amorphous Ga-Zn mixed oxide with a molar Ga-to-Zn ratio of 1:5, O atom (bonded to 1 Ga and 2 Zn; 2.79 Å from the defect) at an O vacancy (charge 0; the missing O was bonded to 2 Ga and 1 Zn; nearest metals Ga at 1.6 Å, Ga at 1.8 Å, Zn at 2.5 Å, Zn at 3.0 Å and Zn at 3.4 Å)
functional: HSE06 on r2SCAN geometries
remark: such values missed their lab check; a learned potential made the glass
electric quadrupole coupling constant C_Q of the O-17 nucleus: 5.14 MHz

amorphous In-Ga-Zn oxide (In:Ga:Zn = 1:3:6), O atom (bonded to 1 In, 1 Ga and 1 Zn at 1.79 to 2.10 Å), defect-free, quenched sample 7
functional: LAK on r2SCAN geometries
remark: such values missed their lab check; a learned potential made the glass
electric quadrupole coupling constant C_Q of the O-17 nucleus: 4.47 MHz